Calculated properties

According to DFT (r2SCAN), ScIn5 (Cmmm) has an avg. Bader vol. (Sc) of 13.6 Å3 and an avg. Bader vol. (In) of 26.0 Å3.

At the DFT (r2SCAN) level, NaZn3F7 (C2/c) shows a m_e* of 0.52 m0.